{"compound": "Cd3SnSSe3", "space_group": "I4mm, no. 107", "method": "MACE-MPA-0 (machine-learned potential)", "mean atomic volume [Å3/atom]": 23.9}